europium scandium selenide (EuSc2Se4) (Pnma)
functional: r2SCAN
net magnetization: 0.00 μB/atom

Ti$_6$FeTe$_2$ (P-62m)
functional: r2SCAN
net magnetization: 0.03 μB/atom